With r²SCAN+D3(BJ), we obtain for RbC8 (P6/mmm) (+1.5% biaxial strain in the (0001) plane) a calculated E_g of 0.00 eV. When unstrained RbC8 (Fddd) is measured, the band gap is 0 eV (a metal, no gap).